Compound  Space group  Method  Magnetic moment [μB/atom]
CsCl-type TiFe  -  r²SCAN+rVV10  0.00
Al1 S8 V4  No. 216  MS2  0.54